Calculated properties

crystal & system & functional & remark & result \\
\hline
Sn-substituted InGaZnO$_4$ (R3m, 25% of the Ga sublattice, 3.1×10²¹ cm⁻³) & crystalline, Ga and Zn in distinct layers, ordered neutral dopants, lattice constants fixed at pristine r2SCAN values, SOC neglected & TASK on r²SCAN geometries & not checked against measurements & VBM shift upon doping, with host-core alignment -0.077 eV; valence-band-edge spectral weight after doping 97 %; Sn character of the VBM 0.2 %; doping-induced conduction band edge shift (aligned at the host cores) -0.538 eV; Bloch spectral weight of the CB edge 95 %; CBM weight on Sn 12 % \\
pyridine adsorbed on bare RuO2(110) & molecular adsorption, coverage 0.85 nm⁻² & rev-vdW-DF2 & - & shortest N-Ru bond length between adsorbate and surface 2.13 Å \\